First-principles data

bare Mo(110) surface, reaction ZnEt2 → C4H9Zn* + H* (by C-H scission; ZnEt2 = diethylzinc) at a full inhibitor layer of butanethiol (bound by BuSH → C4H9S* + ½ H2; 5.9 per nm²), 1.54 nm² cell
functional: r2SCAN+rVV10
remark: the inhibitors move aside, over an unknown barrier
Bader charge of the reacting Mo atom at the transition state: 0.36 e
Bader charge of the reacting C atom at the transition state: -0.50 e
Bader charge of the reacting H atom at the transition state: -0.22 e